PET-OMAD-S (machine-learned potential) predicts that ordered ZnSe₀.₅Te₀.₅ (P3m1) (+3% shear strain between [11-20] and [1-100]) has an E_strain of 1.765 meV per atom and a τ_shear of 0.741 GPa. rigid-ion Morse (force field) predicts that CuAlO₂ (copper aluminum dioxide) (I4̄2d) (+0.8% biaxial strain in the (001) plane) has an E_strain of 0.422 meV per atom and a direction-averaged in-plane stress σ_ip (positive for tension) of 0.890 GPa. PET-OMat-S (machine-learned potential) gives rock-salt LuS (Fm-3m) (-1% biaxial strain in the (110) plane) an E_strain of 1.698 meV per atom and a direction-averaged in-plane stress σ_ip (positive for tension) of -1.457 GPa. DFT-LDA gives Cd3Hg2S2Te3 (Cm) (+1.5% biaxial strain in the (001) plane) an E_strain of 1.959 meV per atom and a direction-averaged in-plane stress σ_ip (positive for tension) of 0.708 GPa. SevenNet-0 (machine-learned potential) predicts that zinc orthosilicate phase II (-3% biaxial strain in the (001) plane, other dimensions held) has an E_strain of 18.43 meV per atom and a direction-averaged in-plane stress σ_ip (positive for tension) of -8.504 GPa. PET-MAD-S 1.6 (machine-learned potential) predicts that Pb3ZrTi2O9 (Pmm2) (-0.5% biaxial strain in the (001) plane) has an E_strain of 0.371 meV per atom and a direction-averaged in-plane stress σ_ip (positive for tension) of -0.865 GPa. MACE-MPA-0 (machine-learned potential) gives GeSc₂SeTe₃ (Imm2) (+4.5% biaxial strain in the (100) plane) an E_strain of 26.68 meV per atom and a direction-averaged in-plane stress σ_ip (positive for tension) of 2.953 GPa. MACE-MPA-0 (machine-learned potential) gives Li₄Mg (C2/m) (+3% biaxial strain in the (001) plane, other dimensions held) an E_strain of 5.667 meV per atom and a direction-averaged in-plane stress σ_ip (positive for tension) of 1.404 GPa. PBE+D3(BJ) predicts that MoSSe (P-6m2) (-1.6% biaxial strain in the (0001) plane) has an E_strain of 7.973 meV per atom and a direction-averaged in-plane stress σ_ip (positive for tension) of -4.271 GPa. GGA-PBEsol predicts that SiO₂ (silicon(IV) oxide) (Ima2) (+1% biaxial strain in the (001) plane) has an E_strain of 1.079 meV per atom and a direction-averaged in-plane stress σ_ip (positive for tension) of 1.171 GPa. PET-OMat-S (machine-learned potential) predicts that ordered Ge₀.₅Si₂.₅N₄ (Pm) (+2% uniaxial strain along [100], other dimensions held) has an E_strain of 4.833 meV per atom and a uniaxial stress (tension positive) of 7.048 GPa. GGA-PBE gives ordered In₀.₄Ga₀.₆Sb (R3m) (-1% biaxial strain in the (0001) plane) an E_strain of 1.853 meV per atom and a direction-averaged in-plane stress σ_ip (positive for tension) of -0.897 GPa. PET-OMat-S (machine-learned potential) predicts that AgZn₂GaO₄ (P2/m) (+1.2% uniaxial strain along [001]) has an E_strain of 0.580 meV per atom and a uniaxial stress (tension positive) of 1.349 GPa. PET-OMat-S (machine-learned potential) predicts that titanium(IV) oxide(B) (+3% biaxial strain in the (001) plane) has an E_strain of 21.14 meV per atom and a direction-averaged in-plane stress σ_ip (positive for tension) of 8.641 GPa. PET-OMAD-S (machine-learned potential) predicts that ordered LiTa₀.₅Nb₀.₅O₃ (R3) (+2% uniaxial strain along [0001]) has an E_strain of 2.642 meV per atom and a uniaxial stress (tension positive) of 4.035 GPa. GGA-PBE predicts that ordered Cd₀.₅Hg₀.₅Se (P4̄m2) (-0.5% biaxial strain in the (001) plane) has an E_strain of 0.174 meV per atom and a direction-averaged in-plane stress σ_ip (positive for tension) of -0.177 GPa.